Simulation summary

With r²SCAN with semicore states, we obtain for an O atom (bonded to 1 In and 2 Ga at 1.81 to 2.08 Å) in amorphous InGaZnO4 of low density (5.24 g/cm³) (defect-free, quenched sample 6) (remark: such values missed their lab check; a learned potential made the glass) a ¹⁷O NMR quadrupolar coupling parameter C_Q of 5.11 MHz.